Calculated properties

DFT-HSE06 run on zinc oxide (ZnO), defect pair of In on the Zn site and N on the O site, charge +1, spin 1/2, about C1 symmetry, nucleus: Zn with 3 O at 1.96 to 1.99 Å and 1 N at 1.98 Å, 1.98 Å from the atom with the most spin (remark: the isotropic part lacks core polarization) finished: zinc-67 hyperfine interaction along the principal axis of weakest coupling = -11.4 MHz, ⁶⁷Zn HFC tensor eigenvalue of intermediate magnitude = -16.5 MHz, principal component of A(⁶⁷Zn) with the largest absolute value = -22.0 MHz